DFT results

ordered Ga0.25Al0.75As (P3m1, no. 156), neutral vacant aluminum site (site 1 of 6), 64-atom cell | DFT (r2SCAN) | mean outward relaxation of the nearest neighbours around the defect -0.005 Å | maximum host-atom displacement Δr_max 0.036 Å
Zr3ZnIn2 (P4/mmm, no. 123), neutral vacant zinc site, 24-atom cell | DFT (r2SCAN) | mean outward relaxation of the nearest neighbours around the defect -0.026 Å | maximum host-atom displacement Δr_max 0.049 Å